Relaxed structures from a DFT study of these cases:
- interstitial C in Ru2Al3 (I4/mmm)
- off-center C on Al's site in Ru2Al3 (I4/mmm)
- interstitial C next to a vacancy of Ru in Ru2Al3 (I4/mmm)
- C at a vacancy of Al near Al on Ru's site in Ru2Al3 (I4/mmm)

They can include metastable forms and reference structures, such as a clean host or a free molecule. Learned potentials proposed many of the starting structures, and made any amorphous part.

A periodic cell (Al147CRu98), relaxed in r2SCAN:
246
Lattice="0 0 -14.2891 -10.7692 -10.7692 7.1445 -10.7692 10.7692 7.1445" pbc="T T T"
Ru -1.538 -1.48 -12.828
Ru -1.538 1.48 -12.828
Al -3.081 -3.064 -11.507
Al -3.125 0 -11.479
Al -3.081 3.064 -11.507
Al -4.615 -4.611 -9.911
Al -4.64 -1.551 -9.908
Al -1.538 -1.532 -9.907
Al -1.538 1.532 -9.907
Al -4.64 1.551 -9.908
Al -4.615 4.611 -9.911
Ru -6.166 -3.082 -8.651
Ru -3.078 -3.071 -8.656
Ru -6.168 0 -8.654
Ru -3.087 0 -8.667
Ru -6.166 3.082 -8.651
Ru -3.078 3.071 -8.656
Al -10.731 -7.688 -7.145
Al -7.699 -4.623 -7.145
Al -4.612 -4.611 -7.145
Al -7.703 -1.541 -7.145
Al -4.623 -1.537 -7.145
Al -1.538 -1.527 -7.145
Al -7.703 1.541 -7.145
Al -4.623 1.537 -7.145
Al -1.538 1.527 -7.145
Al -7.699 4.623 -7.145
Al -4.612 4.611 -7.145
Al -10.731 7.688 -7.145
Ru -12.308 -6.196 -5.631
Ru -9.227 -6.165 -5.629
Ru -12.308 -3.095 -5.635
Ru -9.239 -3.085 -5.635
Ru -6.166 -3.082 -5.638
Ru -3.078 -3.071 -5.633
Ru -12.308 0 -5.637
Ru -9.241 0 -5.636
Ru -6.168 0 -5.635
Ru -3.087 0 -5.622
Ru -12.308 3.095 -5.635
Ru -9.239 3.085 -5.635
Ru -6.166 3.082 -5.638
Ru -3.078 3.071 -5.633
Ru -12.308 6.196 -5.631
Ru -9.227 6.165 -5.629
Al -10.765 -7.705 -4.362
Al -13.843 -4.63 -4.376
Al -10.773 -4.63 -4.376
Al -7.7 -4.624 -4.379
Al -4.615 -4.611 -4.378
Al -4.64 -1.551 -4.381
Al -13.84 -1.543 -4.376
Al -10.775 -1.543 -4.376
Al -7.708 -1.542 -4.382
Al -1.538 -1.532 -4.382
Al -13.84 1.543 -4.376
Al -10.775 1.543 -4.376
Al -7.708 1.542 -4.382
Al -1.538 1.532 -4.382
Al -4.64 1.551 -4.381
Al -13.843 4.63 -4.376
Al -10.773 4.63 -4.376
Al -7.7 4.624 -4.379
Al -4.615 4.611 -4.378
Al -10.765 7.705 -4.362
Al -12.308 -6.164 -2.767
Al -9.231 -6.159 -2.766
Al -6.146 -6.145 -2.766
Al -15.375 -3.084 -2.774
Al -12.308 -3.084 -2.773
Al -9.24 -3.084 -2.774
Al -6.184 -3.095 -2.788
Al -3.081 -3.064 -2.782
Al -15.374 0 -2.774
Al -12.308 0 -2.772
Al -9.241 0 -2.774
Al -6.182 0 -2.791
Al -3.125 0 -2.81
Al -15.375 3.084 -2.774
Al -12.308 3.084 -2.773
Al -9.24 3.084 -2.774
Al -6.184 3.095 -2.788
Al -3.081 3.064 -2.782
Al -6.146 6.145 -2.766
Al -12.308 6.164 -2.767
Al -9.231 6.159 -2.766
Ru -10.768 -7.698 -1.511
Ru -16.916 -4.619 -1.509
Ru -13.843 -4.622 -1.512
Ru -10.772 -4.622 -1.512
Ru -7.699 -4.619 -1.509
Ru -4.619 -4.604 -1.516
Ru -4.653 -1.557 -1.541
Ru -16.91 -1.543 -1.517
Ru -13.842 -1.541 -1.514
Ru -10.774 -1.541 -1.514
Ru -7.705 -1.543 -1.517
Ru -1.538 -1.48 -1.462
Ru -16.91 1.543 -1.517
Ru -13.842 1.541 -1.514
Ru -10.774 1.541 -1.514
Ru -7.705 1.543 -1.517
Ru -1.538 1.48 -1.462
Ru -4.653 1.557 -1.541
Ru -16.916 4.619 -1.509
Ru -13.843 4.622 -1.512
Ru -10.772 4.622 -1.512
Ru -7.699 4.619 -1.509
Ru -4.619 4.604 -1.516
Ru -10.768 7.698 -1.511
Al -12.308 -6.159 0
Al -9.234 -6.158 0
Al -6.147 -6.146 0
Al -18.441 -3.083 0
Al -15.376 -3.078 0
Al -12.308 -3.081 0
Al -9.24 -3.078 0
Al -6.174 -3.083 0
Al -3.115 -3.082 0
Al -21.128 0 0
Al -18.392 0 0
Al -15.372 0 0
Al -12.308 0 0
Al -9.243 0 0
Al -6.224 0 0
Al -3.487 0 0
C -1.538 0 0
Al -18.441 3.083 0
Al -15.376 3.078 0
Al -12.308 3.081 0
Al -9.24 3.078 0
Al -6.174 3.083 0
Al -3.115 3.082 0
Al -6.147 6.146 0
Al -12.308 6.159 0
Al -9.234 6.158 0
Ru -10.768 -7.698 1.511
Ru -16.916 -4.619 1.509
Ru -13.843 -4.622 1.512
Ru -10.772 -4.622 1.512
Ru -7.699 -4.619 1.509
Ru -4.619 -4.604 1.516
Ru -19.962 -1.557 1.541
Ru -4.653 -1.557 1.541
Ru -16.91 -1.543 1.517
Ru -13.842 -1.541 1.514
Ru -10.774 -1.541 1.514
Ru -7.705 -1.543 1.517
Ru -16.91 1.543 1.517
Ru -13.842 1.541 1.514
Ru -10.774 1.541 1.514
Ru -7.705 1.543 1.517
Ru -19.962 1.557 1.541
Ru -4.653 1.557 1.541
Ru -16.916 4.619 1.509
Ru -13.843 4.622 1.512
Ru -10.772 4.622 1.512
Ru -7.699 4.619 1.509
Ru -4.619 4.604 1.516
Ru -10.768 7.698 1.511
Al -12.308 -6.164 2.767
Al -9.231 -6.159 2.766
Al -6.146 -6.145 2.766
Al -18.431 -3.095 2.788
Al -15.375 -3.084 2.774
Al -12.308 -3.084 2.773
Al -9.24 -3.084 2.774
Al -6.184 -3.095 2.788
Al -21.49 0 2.81
Al -18.433 0 2.791
Al -15.374 0 2.774
Al -12.308 0 2.772
Al -9.241 0 2.774
Al -6.182 0 2.791
Al -18.431 3.095 2.788
Al -15.375 3.084 2.774
Al -12.308 3.084 2.773
Al -9.24 3.084 2.774
Al -6.184 3.095 2.788
Al -6.146 6.145 2.766
Al -12.308 6.164 2.767
Al -9.231 6.159 2.766
Al -10.765 -7.705 4.362
Al -13.843 -4.63 4.376
Al -10.773 -4.63 4.376
Al -7.7 -4.624 4.379
Al -19.975 -1.551 4.381
Al -16.907 -1.542 4.382
Al -13.84 -1.543 4.376
Al -10.775 -1.543 4.376
Al -7.708 -1.542 4.382
Al -16.907 1.542 4.382
Al -13.84 1.543 4.376
Al -10.775 1.543 4.376
Al -7.708 1.542 4.382
Al -19.975 1.551 4.381
Al -13.843 4.63 4.376
Al -10.773 4.63 4.376
Al -7.7 4.624 4.379
Al -10.765 7.705 4.362
Ru -12.308 -6.196 5.631
Ru -9.227 -6.165 5.629
Ru -18.45 -3.082 5.638
Ru -15.377 -3.085 5.635
Ru -12.308 -3.095 5.635
Ru -9.239 -3.085 5.635
Ru -21.528 0 5.622
Ru -18.448 0 5.635
Ru -15.374 0 5.636
Ru -12.308 0 5.637
Ru -9.241 0 5.636
Ru -18.45 3.082 5.638
Ru -15.377 3.085 5.635
Ru -12.308 3.095 5.635
Ru -9.239 3.085 5.635
Ru -12.308 6.196 5.631
Ru -9.227 6.165 5.629
Al -13.846 -4.63 7.145
Al -10.769 -4.63 7.145
Al -19.992 -1.537 7.145
Al -16.913 -1.541 7.145
Al -13.842 -1.546 7.145
Al -10.774 -1.546 7.145
Al -19.992 1.537 7.145
Al -16.913 1.541 7.145
Al -13.842 1.546 7.145
Al -10.774 1.546 7.145
Al -13.846 4.63 7.145
Al -10.769 4.63 7.145
Ru -18.45 -3.082 8.651
Ru -15.377 -3.085 8.654
Ru -21.528 0 8.667
Ru -18.448 0 8.654
Ru -15.374 0 8.653
Ru -18.45 3.082 8.651
Ru -15.377 3.085 8.654
Al -19.975 -1.551 9.908
Al -16.907 -1.542 9.908
Al -16.907 1.542 9.908
Al -19.975 1.551 9.908
Al -18.431 -3.095 11.501
Al -21.49 0 11.479
Al -18.433 0 11.498
Al -18.431 3.095 11.501
Ru -19.962 -1.557 12.748
Ru -19.962 1.557 12.748

A periodic cell (Al146CRu98), relaxed in r2SCAN:
245
Lattice="0 0 -14.2891 -10.7692 -10.7692 7.1445 -10.7692 10.7692 7.1445" pbc="T T T"
Al -3.047 -0.012 -11.532
Al -4.614 -4.616 -9.92
Al -4.607 -1.539 -9.92
Al -4.598 1.532 -9.919
Al -1.523 1.524 -9.908
Al -4.609 4.611 -9.916
Ru -6.163 -6.152 -8.662
Ru -6.149 -3.074 -8.657
Ru -6.145 0 -8.659
Ru -3.067 -0.005 -8.657
Ru -6.145 3.072 -8.658
Ru -6.152 6.149 -8.66
Al -7.686 -7.668 -7.145
Al -7.685 -4.603 -7.145
Al -4.619 -4.62 -7.145
Al -7.688 -1.534 -7.145
Al -4.609 -1.538 -7.145
Al -7.687 1.534 -7.145
Al -4.607 1.535 -7.145
Al -7.688 4.608 -7.145
Al -4.613 4.612 -7.145
Al -7.68 7.668 -7.145
Ru -12.228 -9.251 -5.727
Ru -9.311 -9.251 -5.727
Ru -6.163 -6.152 -5.627
Ru -12.319 -6.13 -5.614
Ru -9.22 -6.13 -5.614
Ru -12.311 -3.073 -5.629
Ru -9.227 -3.073 -5.629
Ru -6.149 -3.074 -5.632
Ru -12.311 -0.001 -5.631
Ru -9.227 -0.001 -5.631
Ru -6.145 0 -5.63
Ru -3.067 -0.005 -5.632
Ru -12.311 3.069 -5.633
Ru -9.228 3.069 -5.633
Ru -6.145 3.072 -5.631
Ru -12.309 6.136 -5.632
Ru -9.229 6.136 -5.632
Ru -6.152 6.149 -5.629
Ru -12.312 9.201 -5.637
Ru -9.226 9.201 -5.637
Al -13.824 -7.697 -4.371
Al -10.769 -7.673 -4.351
Al -7.714 -7.697 -4.371
Al -13.86 -4.595 -4.361
Al -10.769 -4.598 -4.359
Al -7.679 -4.595 -4.361
Al -4.614 -4.616 -4.369
Al -13.852 -1.534 -4.372
Al -10.769 -1.535 -4.372
Al -7.687 -1.534 -4.372
Al -4.607 -1.539 -4.37
Al -13.852 1.537 -4.373
Al -10.769 1.536 -4.373
Al -7.686 1.537 -4.373
Al -4.598 1.532 -4.37
Al -1.523 1.524 -4.381
Al -13.85 4.606 -4.373
Al -10.769 4.606 -4.373
Al -7.688 4.606 -4.373
Al -4.609 4.611 -4.373
Al -13.836 7.693 -4.383
Al -10.769 7.673 -4.379
Al -7.703 7.693 -4.383
Al -10.769 10.721 -4.405
Al -9.246 -9.245 -2.764
Al -6.16 -6.158 -2.771
Al -12.315 -6.141 -2.768
Al -9.224 -6.141 -2.768
Al -15.389 -3.072 -2.767
Al -12.311 -3.068 -2.765
Al -9.228 -3.068 -2.765
Al -6.149 -3.072 -2.767
Al -15.394 0.003 -2.77
Al -12.312 0.003 -2.769
Al -9.227 0.003 -2.769
Al -6.144 0.003 -2.77
Al -3.047 -0.012 -2.757
Al -15.396 3.073 -2.77
Al -12.311 3.072 -2.769
Al -9.227 3.072 -2.769
Al -6.142 3.073 -2.77
Al -12.311 6.145 -2.772
Al -9.227 6.145 -2.772
Al -6.155 6.154 -2.776
Al -12.308 9.217 -2.773
Al -9.23 9.217 -2.773
Ru -13.837 -7.697 -1.514
Ru -10.769 -7.692 -1.521
Ru -7.701 -7.697 -1.514
Ru -13.849 -4.611 -1.509
Ru -10.769 -4.61 -1.511
Ru -7.689 -4.611 -1.509
Ru -16.921 -1.539 -1.513
Ru -13.85 -1.534 -1.51
Ru -10.769 -1.533 -1.511
Ru -7.688 -1.534 -1.51
Ru -4.618 -1.539 -1.513
Ru -16.962 1.538 -1.514
Ru -13.861 1.538 -1.509
Ru -10.769 1.538 -1.509
Ru -7.678 1.538 -1.509
Ru -4.576 1.538 -1.514
Ru -13.853 4.61 -1.512
Ru -10.769 4.609 -1.511
Ru -7.686 4.61 -1.512
Ru -13.846 7.686 -1.511
Ru -10.769 7.683 -1.513
Ru -7.693 7.686 -1.511
Ru -10.769 10.756 -1.51
Al -12.301 -9.234 0
Al -9.237 -9.234 0
Al -12.306 -6.152 0
Al -9.232 -6.152 0
Al -6.156 -6.157 0
Al -15.39 -3.077 0
Al -12.308 -3.072 0
Al -9.23 -3.072 0
Al -6.148 -3.077 0
Al -18.452 -0.033 0
Al -15.396 0.001 0
Al -12.311 0.001 0
Al -9.227 0.001 0
Al -6.143 0.001 0
Al -3.086 -0.033 0
Al -15.398 3.076 0
Al -12.312 3.075 0
Al -9.227 3.075 0
Al -6.14 3.076 0
Al -12.309 6.148 0
Al -9.23 6.148 0
Al -6.15 6.15 0
Al -12.306 9.218 0
Al -9.232 9.218 0
Ru -13.837 -7.697 1.514
Ru -10.769 -7.692 1.521
Ru -7.701 -7.697 1.514
Ru -13.849 -4.611 1.509
Ru -10.769 -4.61 1.511
Ru -7.689 -4.611 1.509
Ru -16.921 -1.539 1.513
Ru -13.85 -1.534 1.51
Ru -10.769 -1.533 1.511
Ru -7.688 -1.534 1.51
Ru -4.618 -1.539 1.513
Ru -16.962 1.538 1.514
Ru -13.861 1.538 1.509
Ru -10.769 1.538 1.509
Ru -7.678 1.538 1.509
Ru -4.576 1.538 1.514
Ru -13.853 4.61 1.512
Ru -10.769 4.609 1.511
Ru -7.686 4.61 1.512
Ru -13.846 7.686 1.511
Ru -10.769 7.683 1.513
Ru -7.693 7.686 1.511
Ru -10.769 10.756 1.51
Al -9.246 -9.245 2.764
Al -6.16 -6.158 2.771
Al -12.315 -6.141 2.768
Al -9.224 -6.141 2.768
Al -15.389 -3.072 2.767
Al -12.311 -3.068 2.765
Al -9.228 -3.068 2.765
Al -6.149 -3.072 2.767
Al -18.491 -0.012 2.757
Al -15.394 0.003 2.77
Al -12.312 0.003 2.769
Al -9.227 0.003 2.769
Al -6.144 0.003 2.77
Al -15.396 3.073 2.77
Al -12.311 3.072 2.769
Al -9.227 3.072 2.769
Al -6.142 3.073 2.77
Al -12.311 6.145 2.772
Al -9.227 6.145 2.772
Al -6.155 6.154 2.776
Al -12.308 9.217 2.773
Al -9.23 9.217 2.773
Al -13.824 -7.697 4.371
Al -10.769 -7.673 4.351
Al -7.714 -7.697 4.371
Al -13.86 -4.595 4.361
Al -10.769 -4.598 4.359
Al -7.679 -4.595 4.361
Al -16.932 -1.539 4.37
Al -13.852 -1.534 4.372
Al -10.769 -1.535 4.372
Al -7.687 -1.534 4.372
Al -16.94 1.532 4.37
Al -13.852 1.537 4.373
Al -10.769 1.536 4.373
Al -7.686 1.537 4.373
Al -13.85 4.606 4.373
Al -10.769 4.606 4.373
Al -7.688 4.606 4.373
Al -13.836 7.693 4.383
Al -10.769 7.673 4.379
Al -7.703 7.693 4.383
Al -10.769 10.721 4.405
Ru -15.375 -6.152 5.627
Ru -12.319 -6.13 5.614
Ru -9.22 -6.13 5.614
Ru -15.39 -3.074 5.632
Ru -12.311 -3.073 5.629
Ru -9.227 -3.073 5.629
Ru -18.471 -0.005 5.632
Ru -15.393 0 5.63
Ru -12.311 -0.001 5.631
Ru -9.227 -0.001 5.631
Ru -15.393 3.072 5.631
Ru -12.311 3.069 5.633
Ru -9.228 3.069 5.633
Ru -15.386 6.149 5.629
Ru -12.309 6.136 5.632
Ru -9.229 6.136 5.632
Ru -12.312 9.201 5.637
Ru -9.226 9.201 5.637
Ru -12.228 -9.251 5.727
Ru -9.311 -9.251 5.727
C -10.769 -9.503 7.145
Al -13.852 -7.668 7.145
Al -10.769 -7.388 7.145
Al -13.854 -4.603 7.145
Al -10.769 -4.573 7.145
Al -16.929 -1.538 7.145
Al -13.85 -1.534 7.145
Al -10.769 -1.533 7.145
Al -16.932 1.535 7.145
Al -13.851 1.534 7.145
Al -10.769 1.533 7.145
Al -13.85 4.608 7.145
Al -10.769 4.609 7.145
Al -13.858 7.668 7.145
Al -10.769 7.681 7.145
Ru -15.375 -6.152 8.662
Ru -15.39 -3.074 8.657
Ru -18.471 -0.005 8.657
Ru -15.393 0 8.659
Ru -15.393 3.072 8.658
Ru -15.386 6.149 8.66
Al -16.932 -1.539 9.92
Al -16.94 1.532 9.919
Al -18.491 -0.012 11.532

A periodic cell (Al146CRu98), relaxed in r2SCAN:
245
Lattice="0 0 -14.2891 -10.7692 -10.7692 7.1445 -10.7692 10.7692 7.1445" pbc="T T T"
Ru -1.548 -1.529 -12.763
Ru -1.542 1.536 -12.777
Al -3.089 -3.077 -11.509
Al -3.097 0.021 -11.511
Al -3.081 3.079 -11.518
Al -4.624 -4.619 -9.914
Al -4.624 -1.535 -9.914
Al -1.556 -1.521 -9.928
Al -4.631 1.554 -9.911
Al -4.622 4.617 -9.913
Ru -6.158 -6.159 -8.654
Ru -6.157 -3.077 -8.653
Ru -3.081 -3.077 -8.666
Ru -6.158 0.005 -8.654
Ru -3.086 0.009 -8.662
Ru -6.168 3.091 -8.657
Ru -3.082 3.081 -8.654
Ru -6.188 6.155 -8.657
Al -1.565 -1.512 -7.169
Al -10.769 -10.759 -7.134
Al -10.769 -7.7 -7.142
Al -7.694 -4.618 -7.145
Al -7.694 -1.536 -7.145
Al -4.608 -1.538 -7.145
Al -10.769 1.547 -7.142
Al -7.695 1.543 -7.144
Al -4.611 1.534 -7.143
Al -1.539 1.531 -7.145
Al -10.769 4.605 -7.134
Al -7.701 4.624 -7.144
Al -4.62 4.618 -7.144
Al -10.769 7.692 -6.899
Ru -12.308 -6.156 -5.632
Ru -9.23 -6.156 -5.632
Ru -6.152 -6.154 -5.636
Ru -12.309 -3.077 -5.632
Ru -9.229 -3.077 -5.632
Ru -6.15 -3.077 -5.637
Ru -12.308 0.002 -5.632
Ru -9.23 0.002 -5.632
Ru -6.152 0 -5.636
Ru -3.062 -0.015 -5.618
Ru -12.311 3.08 -5.632
Ru -9.227 3.08 -5.632
Ru -6.147 3.07 -5.636
Ru -3.077 3.075 -5.636
Ru -12.318 6.144 -5.618
Ru -9.221 6.144 -5.618
Ru -6.156 6.15 -5.632
Al -10.769 -10.757 -4.364
Al -10.769 -7.692 -4.373
Al -13.85 -4.615 -4.374
Al -10.769 -4.615 -4.373
Al -7.688 -4.615 -4.374
Al -4.619 -4.621 -4.386
Al -13.85 -1.539 -4.374
Al -10.769 -1.539 -4.373
Al -7.688 -1.539 -4.374
Al -4.619 -1.532 -4.386
Al -13.851 1.536 -4.373
Al -10.769 1.538 -4.373
Al -7.688 1.536 -4.373
Al -4.607 1.53 -4.375
Al -1.544 1.542 -4.386
Al -13.867 4.595 -4.366
Al -10.769 4.603 -4.364
Al -7.672 4.595 -4.366
Al -4.613 4.611 -4.373
Al -10.769 7.692 -4.296
Al -12.311 -9.222 -2.77
Al -9.227 -9.222 -2.77
Al -12.31 -6.152 -2.77
Al -9.228 -6.152 -2.77
Al -15.397 -3.077 -2.77
Al -12.311 -3.077 -2.771
Al -9.227 -3.077 -2.771
Al -6.142 -3.077 -2.77
Al -3.112 -3.077 -2.808
Al -15.391 -0.001 -2.769
Al -12.31 -0.001 -2.77
Al -9.228 -0.001 -2.77
Al -6.147 -0.001 -2.769
Al -3.05 -0.027 -2.797
Al -15.4 3.061 -2.767
Al -12.311 3.068 -2.77
Al -9.227 3.068 -2.77
Al -6.138 3.061 -2.767
Al -3.075 3.07 -2.769
Al -12.325 6.137 -2.783
Al -9.214 6.137 -2.783
Ru -10.769 7.692 -1.582
Ru -10.769 -10.765 -1.521
Ru -10.769 -7.689 -1.509
Ru -7.687 -7.688 -1.51
Ru -13.858 -4.613 -1.512
Ru -10.769 -4.614 -1.512
Ru -7.68 -4.613 -1.512
Ru -16.957 -1.54 -1.513
Ru -13.858 -1.541 -1.512
Ru -10.769 -1.54 -1.512
Ru -7.68 -1.541 -1.512
Ru -4.582 -1.54 -1.513
Ru -16.937 1.524 -1.513
Ru -13.851 1.534 -1.51
Ru -10.769 1.536 -1.509
Ru -7.687 1.534 -1.51
Ru -4.601 1.524 -1.513
Ru -1.537 1.505 -1.513
Ru -13.855 4.606 -1.518
Ru -10.769 4.611 -1.521
Ru -7.683 4.606 -1.518
Ru -4.611 4.61 -1.51
Al -12.31 -6.152 0
Al -9.228 -6.152 0
Al -18.451 -3.077 0.01
Al -15.393 -3.077 0.002
Al -12.31 -3.077 0.001
Al -9.228 -3.077 0.001
Al -6.146 -3.077 0.002
Al -3.087 -3.077 0.01
Al -18.47 -0.008 0.001
Al -15.39 -0.002 0
Al -12.31 -0.002 0
Al -9.228 -0.002 0
Al -6.149 -0.002 0
Al -3.069 -0.008 0.001
Al -18.464 3.072 0
Al -15.38 3.081 0.002
Al -12.308 3.085 0
Al -9.23 3.085 0
Al -6.158 3.081 0.002
Al -3.074 3.072 0
Al -12.334 6.127 -0.024
Al -9.204 6.127 -0.024
Al -15.377 6.153 0
Al -6.161 6.153 0
Ru -10.769 7.692 1.313
Ru -10.769 -7.696 1.508
Ru -7.692 -7.694 1.508
Ru -13.848 -4.616 1.512
Ru -10.769 -4.617 1.512
Ru -7.69 -4.616 1.512
Ru -19.99 -1.529 1.526
Ru -16.926 -1.535 1.512
Ru -13.848 -1.538 1.512
Ru -10.769 -1.537 1.512
Ru -7.69 -1.538 1.512
Ru -4.613 -1.535 1.512
Ru -19.996 1.536 1.512
Ru -16.916 1.545 1.508
Ru -13.846 1.54 1.508
Ru -10.769 1.542 1.508
Ru -7.692 1.54 1.508
Ru -4.622 1.545 1.508
Ru -13.832 4.63 1.526
Ru -10.769 4.632 1.521
Ru -7.707 4.63 1.526
Ru -4.617 4.616 1.508
Ru -13.829 7.692 1.521
Ru -7.709 7.692 1.521
Ru -10.769 10.752 1.521
Al -9.225 -9.227 2.759
Al -12.307 -6.158 2.771
Al -9.231 -6.158 2.771
Al -18.449 -3.077 2.78
Al -15.384 -3.077 2.771
Al -12.307 -3.077 2.772
Al -9.231 -3.077 2.772
Al -6.154 -3.077 2.771
Al -18.441 0.021 2.779
Al -15.382 0.004 2.771
Al -12.307 0.004 2.771
Al -9.231 0.004 2.771
Al -6.156 0.004 2.771
Al -18.457 3.079 2.771
Al -15.376 3.085 2.77
Al -12.314 3.073 2.759
Al -9.225 3.073 2.759
Al -6.162 3.085 2.77
Al -6.15 6.148 2.759
Al -12.227 6.235 2.773
Al -9.312 6.235 2.773
Al -12.227 9.15 2.773
Al -9.312 9.15 2.773
Al -10.769 -10.734 4.337
Al -13.819 4.642 4.347
Al -10.769 4.58 4.337
Al -7.719 4.642 4.347
Al -10.769 -7.704 4.374
Al -16.914 -4.619 4.375
Al -13.845 -4.618 4.375
Al -10.769 -4.619 4.374
Al -7.694 -4.618 4.375
Al -19.983 -1.521 4.361
Al -16.914 -1.535 4.375
Al -13.845 -1.536 4.375
Al -10.769 -1.535 4.374
Al -7.694 -1.536 4.375
Al -13.845 1.545 4.376
Al -7.694 1.545 4.376
Al -16.907 1.554 4.378
Al -10.769 1.551 4.374
Al -16.916 4.617 4.376
C -10.769 7.692 5.295
Ru -12.305 -6.166 5.633
Ru -9.233 -6.166 5.633
Ru -18.457 -3.077 5.623
Ru -15.382 -3.077 5.636
Ru -12.306 -3.077 5.633
Ru -9.233 -3.077 5.633
Ru -18.452 0.009 5.627
Ru -15.38 0.005 5.635
Ru -12.305 0.012 5.633
Ru -9.233 0.012 5.633
Ru -15.37 3.091 5.632
Ru -12.306 3.111 5.632
Ru -9.232 3.111 5.632
Ru -15.351 6.155 5.632
Ru -12.202 6.259 5.577
Ru -9.336 6.259 5.577
Ru -12.202 9.125 5.577
Ru -9.336 9.125 5.577
Al -13.844 -4.618 7.145
Al -10.769 -4.618 7.146
Al -19.973 -1.512 7.12
Al -16.931 -1.538 7.144
Al -13.844 -1.536 7.145
Al -10.769 -1.536 7.146
Al -19.999 1.531 7.144
Al -16.927 1.534 7.147
Al -13.844 1.543 7.145
Al -16.918 4.618 7.145
Al -13.838 4.624 7.145
Ru -15.388 -3.077 8.652
Ru -18.476 -0.015 8.671
Ru -15.386 0 8.653
Ru -15.391 3.07 8.653
Ru -15.382 6.15 8.657
Al -16.919 -1.532 9.903
Al -16.931 1.53 9.914
Al -16.925 4.611 9.916
Al -18.426 -3.077 11.481
Al -18.489 -0.027 11.492
Al -18.463 3.07 11.52
Ru -20.001 1.505 12.776
